DFT results

amorphous Ga-Zn oxide (Ga:Zn = 1:5), Zn atom (bonded to 4 O; 3.29 Å from the defect) at an O vacancy with one H 2.3 Å away (charge -1; as H on metal; the missing O was bonded to 1 Ga and 3 Zn; the metals nearest to the vacant site are Zn at 1.3 Å, Ga at 1.5 Å, Zn at 2.0 Å, Zn at 2.4 Å and Zn at 3.5 Å); HSE06 on r²SCAN geometries (remark: such values missed their lab check; a learned potential made the glass; metals trap two of the electrons, and in HSE06 such forms are almost never as stable as charge +1); QCC C_Q for Zn-67 13.5 MHz